{"compound": "Tl₂TeI₂Cl₄", "space_group": "I4/m", "method": "r²SCAN+rVV10", "ab-plane effective electron mass [m0]": 1.6, "electron effective mass along the c axis [m0]": 0.41}